We ran DFT (PBEsol) on NaS3SeTeY3 in P-6, #174 and found that its average electron effective mass is 0.52 m0.

We ran DFT (PBE) on Pb5Sn2S5Se2 in R3m (+3% biaxial strain in the (10-10) plane, other dimensions held) (remark: doubtful) and found that its average electron effective mass is 0.40 m0.

When AsBrPb4Te2 in P1, #1 (P1 ordering) is calculated with DFT (PBE) (remark: doubtful: the gap is so narrow that the bands may be inverted), the average electron effective mass is 0.15 m0.

We ran PW91 on Cs4BiTaCl12 in R-3m (+0.5% biaxial strain in the (0001) plane) (remark: doubtful) and found that its average electron effective mass is 4.88 m0.

When anhydrite (CaSO4) in Cmcm (-0.8% uniaxial strain along [100]) is calculated with DFT (PBEsol), the average electron effective mass is 0.52 m0.

We ran optB88-vdW on delafossite CuO2Rh and found that its average electron effective mass is 0.55 m0.

When BaAl2TiO6 in P4/mmm is calculated with DFT (LDA), the average electron effective mass is 0.88 m0.

We ran revTPSS on ordered Hf0.25Zr0.5Ti0.25O2 in I-4, #82 (uniaxial [001] strain of +3%) and found that its average electron effective mass is 2.96 m0.